CaSnS2 [Pmmn] was studied in vdW-DF-cx, where its magnetic moment per atom equals 0.0 μ_B/atom.
Within r2SCAN, hexagonal BaCo₂In₉ [P6/mmm] is found to have a magnetic moment per atom of 0.0 μ_B/atom.
Within r2SCAN, Cu3FeO4 [Ibam] is found to have a magnetic moment per atom of 0.0 μ_B/atom.
tetragonal Ti₄MnN₂ [I4/mmm] was studied in r2SCAN, where its magnetic moment per atom equals 0.0 μ_B/atom.
tetragonal SrMnI₄ [I4₁/a] was studied in r2SCAN+U+rVV10, where its magnetic moment per atom equals 0.0 μ_B/atom.
WC-type ZrS [P6̄m2] was studied in PBE, where its magnetic moment per atom equals 0.0 μ_B/atom.
Within PBE, tetragonal Ti₂Sn [I4/mmm] is found to have a magnetic moment per atom of 0.0 μ_B/atom.
orthorhombic ordered Ba₀.₅Ca₀.₅Cl₂ [P2₁2₁2₁] was studied in r2SCAN+rVV10, where its magnetic moment per atom equals 0.0 μ_B/atom.
rhombohedral GdNb₄C₅ [R3̄m] was studied in r2SCAN, where its magnetic moment per atom equals 0.7 μ_B/atom.
monoclinic KFeF₄ [P2₁/c] was studied in r2SCAN+rVV10, where its magnetic moment per atom equals 0.0 μ_B/atom.
tetragonal K₂PdBr₄ [P4/mmm] was studied in HSEsol, where its magnetic moment per atom equals 0.0 μ_B/atom.
Within PBE, Hf2Re [P63/mmc] is found to have a magnetic moment per atom of 0.0 μ_B/atom.
Within HSE06+D3, tetragonal CdInGaTe₄ [I4̄] is found to have a magnetic moment per atom of 0.0 μ_B/atom.
CsCl [P-6m2] was studied in r2SCAN+rVV10, where its magnetic moment per atom equals 0.0 μ_B/atom.
orthorhombic CsFeO₂ [Pca2₁] was studied in r2SCAN+U, where its magnetic moment per atom equals 0.0 μ_B/atom.
Within PBE, orthorhombic Y₆NiAl₂ [Immm] is found to have a magnetic moment per atom of 0.0 μ_B/atom.